Simulation summary

enargite-type Cu3PS4 | GGA-PBEsol | G 39 GPa | E-modulus 103 GPa
Mn7Ni9 (space group I4/mmm) | r²SCAN | volumetric mass density 8.13 g cm⁻³ | decomposition energy ΔE_d (compound minus competing phases) 30 meV atom⁻¹ | atomisation energy per atom 4.27 eV per atom | N(E_F) 0.62 per eV per atom
AlSiCN (space group Pmc21, no. 26) | DD-r2SCANH | DD-r²SCANH E_g(min. direct) − E_g(fundamental) 0.50 eV
copper nickel selenide Cu2Ni3Se8 (space group C2/m, no. 12), gap: HSE06, wavelength: 193, period: 100, width: 30, height: 150 | PBEsol, with independent particles | index of refraction of the film at 193 nm 1.89 | film k at 193 nm 1.70
hafnium nitride Hf3N4 (space group Pnma, no. 62) | r2SCAN+rVV10 | bulk modulus B_0 224 GPa [experiment: Hf3N4 (cubic Th3P4 type, I-43d): bulk modulus 250 GPa (approximate, preliminary, pressure derivative fixed at 4)]
HoCrTeO6 (space group P-31c, no. 163) | r2SCAN+U+rVV10 | enthalpy of formation -2.43 eV per atom
HfSe5 (space group Cmcm), (010) surface | r²SCAN | γ_surf 0.04 J m⁻²
Co-Al compound CoAl4 (space group Cmmm, no. 65) | r²SCAN | net magnetic moment μ 0.00 μ_B/atom